Calculated properties

Ag lattice-matched in-plane to an Pt(110) substrate, 2 ML by r2SCAN+rVV10 (remark: the slab's magnetism may be an artefact) -> work function 4.28 eV, shortest distance from the first layer to substrate Pt 2.84 Å, Bader charge per atom of the first layer 0.14 e, magnitude of the top layer's Hirshfeld spin moment per atom 0.00 μB, top layer's d-band centre relative to the Fermi level -4.20 eV
substrate-free ultrathin film of anatase-type TiO2 (parent space group I41/amd, (101) orientation, 2 cation layers), clean surface by r2SCAN+rVV10 (remark: the same calculation in HSE06 missed its lab check; the k-mesh can miss a band edge) -> ionisation energy (from the bulk band edge, mean of both faces) 7.53 eV
gas-phase dissociation Ru(dmbd)(CO)3 → Ru(CO)3 + dmbd, dmbd: 2,3-dimethylbutadiene by B2GP-PLYP-D3(BJ)//ωB97X-D3(BJ) (remark: not checked against measurements) -> bond dissociation energy at 0 K 3.06 eV
two-atom system of uncharged Br and Au in free space, best candidate found for the electronic ground state by scalar-relativistic r2SCAN -> highest occupied orbital energy (0.8 Å apart) -3.51 eV, highest occupied orbital energy (0.9 Å apart) -5.31 eV, highest occupied orbital energy (1 Å apart) -6.87 eV, highest occupied orbital energy (1.1 Å apart) -6.55 eV, highest occupied orbital energy (1.2 Å apart) -6.32 eV, highest occupied orbital energy (1.3 Å apart) -6.17 eV
Ta on W's site beside O on Se's site in free-standing monolayer 2H-WSe2 by HSE06 (remark: such sites, shapes and spins missed their lab check) -> Bader charge of the Ta atom (charge -1) 1.81 e, distance from the O atom to its nearest neighbour, W (charge -1) 2.06 Å, Bader charge of the O atom (charge -1) -1.20 e
cyclo[CH(SiCl2)CHCHCHCH]* → Cp* + SiCl2* (* = adsorbed) on Si-terminated tetragonal MoSi2(112) by RPBE//rev-vdW-DF2 (remark: not checked against measurements; the surface itself rearranges) -> reaction energy (each species adsorbed separately) 0.27 eV
Pca2₁ ZrO2 with Gd on 3.12% and Ta on 3.12% of the cation sites, cell relaxed to zero stress, single Zr30GdTaO64 SQS, all units switched together through Pbcm, oxygen penetrating the cation planes by HSE06 on r2SCAN+rVV10 geometries (remark: not checked against measurements) -> switching barrier 162.6 meV per formula unit
SeO → Se + O (gas phase) by r2SCAN-D4//ωB97X-D3(BJ) (remark: not checked against measurements) -> bond dissociation energy at 0 K 4.66 eV
an isolated pair of neutral N and Kr atoms, lowest electronic state found, positive if the Kr end is positive by scalar-relativistic r2SCAN -> dipole moment (0.125 Å apart) 0.08 D, dipole moment (0.15 Å apart) -0.11 D, dipole moment (0.2 Å apart) -0.28 D, dipole moment (0.25 Å apart) -0.24 D, dipole moment (0.3 Å apart) -0.96 D, dipole moment (0.35 Å apart) -0.33 D
C (Fd-3m), Zn on C's site, charge +1, 3 unpaired electrons by HSE06 (partly with r2SCAN force constants) + T-matrix (remark: not checked against measurements; leaves out scattering by the defect's spin or reorientation; from a small supercell, whose images affect the defect strongly) -> resonant phonon-scattering frequency 6.8 THz
Mo-site Ti paired with a neighbouring S vacancy in free-standing ML 2H-MoS2 by HSE06 (remark: such values missed their lab check) -> transition level above valence band (-1/-2) 2.06 eV, transition level below conduction band (-1/-2) 0.16 eV, transition level relative to the vacuum level (-1/-2) -4.31 eV
α-cristobalite SiO2(101) with 4.9 single Si-OH groups per nm², etch step (*O)SiF3 + HF(g) → *OH + SiF4(g) (HF breaking the last Si-O back bond, with a neighbouring group of the surface as the proton's relay; once the site has reacted with 2 HF), 1.63 nm^2 surface supercell by ωB97M-V//r2SCAN+rVV10 (remark: r2SCAN+rVV10 missed its lab check on barriers) -> activation barrier (from the adsorbed state) 1.68 eV, transition-state energy (relative to the separated reactants) 1.05 eV, reverse barrier (from the adsorbed products) 1.48 eV
orthorhombic NiSi (Pnma, no. 62), solute Ru atoms, element-rich limits at μi = μi(pure element) or where a vacancy formation energy reaches zero, other compounds neglected by r2SCAN (remark: not checked against measurements) -> equilibrium activation energy of diffusion as an interstitial, from its most stable site (Ni-rich) 3.83 eV, equilibrium activation energy of diffusion as an interstitial, from its most stable site (Si-rich) 4.78 eV
a single Co adatom on Cu(100) with Ni in a quarter of its top layer by r2SCAN+rVV10 (remark: this method missed its lab check on metal adatoms; the added element's arrangement is assumed) -> adsorption energy from the free atom (negative if bound) -3.648 eV
alpha-As2Se3, germanium incorporated on the arsenic sublattice, 4e position, CN = 3 (Se), average neighbour distance 2.42 Å by DD-RSH-CAM -> distance from the Ge atom to its nearest neighbour, Se (charge +1) 2.35 Å, displacement of the Ge atom from the lattice site (charge +1) 0.53 Å, distance from the Ge atom to its nearest neighbour, Se (charge -1) 2.51 Å, displacement of the Ge atom from the lattice site (charge -1) 0.15 Å
two-atom system of uncharged Co and I in free space, lowest-energy state found, separate α and β spatial orbitals by scalar-relativistic r2SCAN -> net number of unpaired spins (0.8 Å apart) 0.00, net number of unpaired spins (0.9 Å apart) 0.00, net number of unpaired spins (1 Å apart) 0.00, net number of unpaired spins (1.1 Å apart) 0.00, net number of unpaired spins (1.2 Å apart) 2, net number of unpaired spins (1.3 Å apart) 2
the gas-phase dissociative ionization e⁻ + RuH(PF3) → RuH⁺ + PF3 + 2 e⁻ by PBE0-D3(BJ)//ωB97X-D3(BJ) (remark: not checked against measurements; a ground state's spin is unsure) -> thermochemical threshold energy at 0 K 10.31 eV
one Ne atom on free-standing graphene with a divacancy by r2SCAN+rVV10 -> zero-point correction to the energy relative to the free gas (at the transition state for passing through) 0.065 eV
monoclinic (P21/c) ZrO2 with La on 6.25% of the cation sites and compensating vacancies on 1.56% of the O sites, clamped to the polar phase's (111) plane at -3% biaxial strain, in its own lowest orientation, one quasi-random Zr30La2O63 cell by r2SCAN+rVV10 (remark: not checked against measurements) -> theoretical band gap (counting any defect levels) 3.83 eV
transition state of the gas-phase oxygen transfer MoCp2 + N2O → MoOCp2 + N2, singlet reaction channel by ωB97X-D3(BJ) (remark: spin-contaminated) -> magnitude of the net spin population on the first reactant's atoms 0.11
amorphous In-Zn mixed oxide with a molar In-to-Zn ratio of 1:5, O atom (bonded to 1 In and 3 Zn; 3.35 Å from the defect) at interstitial H (charge -1; as a hydroxyl; nearest metals Zn at 2.4 Å, Zn at 2.5 Å, In at 2.6 Å, Zn at 2.7 Å and In at 2.9 Å) by HSE06 on r2SCAN geometries (remark: such values missed their lab check; a learned potential made the glass; it may ionize in a larger cell; metals trap two of the electrons, and in HSE06 such forms are almost never as stable as charge +1) -> quadrupole coupling C_Q of ¹⁷O -2.37 MHz
the gas-phase dissociative electron attachment e⁻ + SeI → Se⁻ + I by PBE0-D3(BJ)//ωB97X-D3(BJ) (remark: not checked against measurements) -> thermochemical threshold energy at 0 K 0.13 eV
gaseous TiH2, name: titanium dihydride by CCSD(T)//ωB97X-D3(BJ) (remark: not checked against measurements; a ground state's spin is unsure) -> adiabatic electron affinity 0.59 eV
amorphous In-Ga-Zn oxide (In:Ga:Zn = 1:1:4), Ga atom (bonded to 4 O; 3.77 Å from the defect) at interstitial H (charge +1; as a hydroxyl; nearest metals Zn at 2.5 Å, Zn at 2.5 Å, In at 2.6 Å, Zn at 2.7 Å and In at 2.7 Å) by LAK on r2SCAN geometries (remark: such values missed their lab check; a learned potential made the glass; includes a lasting rearrangement of the glass) -> quadrupole coupling C_Q of ⁷¹Ga 15.9 MHz